Computed values

Task: estimate the r2SCAN+rVV10 result for Hg4SiO4 (I41/a).
Answer: formation energy -1.19 eV/atom